[r²SCAN] Mg₂HfZr₂ (I4/mmm): wavelength of the reflectance dip = 430 nm, R at the reflectance dip = 56 %
[r²SCAN] Ba2BiCuO6 (I4/mmm): wavelength of the reflectance dip = 440 nm, R at the reflectance dip = 17 %
[r²SCAN] Ti₂Pd₃In (P3̄m1): wavelength of the reflectance dip = 480 nm, R at the reflectance dip = 40 %
[r²SCAN] BaAu₂ZnSn (I4̄m2): wavelength of the reflectance dip = 560 nm, R at the reflectance dip = 59 %